Q: What does PET-OMat-S (machine-learned potential) give for Ca3NiReSe7 (I4mm)?
A: The heat of formation is -0.81 eV per atom.

Q: What does PBE+D3(BJ) give for AlGa3As4 (Cc) (remark: doubtful: it includes the strain energy of another functional's geometry)?
A: The heat of formation is -0.31 eV per atom.

Task: estimate the LDA result for WMo3Se8 (Pmm2) (remark: doubtful: it includes the strain energy of another functional's geometry).
Answer: heat of formation -0.69 eV per atom

Task: estimate the PBE result for RhCo (R-3m).
Answer: heat of formation 0.07 eV per atom

Q: What does TPSS give for Nb2WIrO8 (Cmm2) (remark: doubtful: it includes the strain energy of another functional's geometry)?
A: The heat of formation is -1.90 eV per atom.

Q: What does PET-OMat-S (machine-learned potential) give for Sc4Al3N7 (Cm)?
A: The heat of formation is -1.56 eV per atom.

Q: What does r2SCAN+rVV10 give for GeSSe (P3m1)?
A: The heat of formation is -0.25 eV per atom.

Task: estimate the PBEsol result for Al2PAs (P-4m2).
Answer: heat of formation -0.50 eV per atom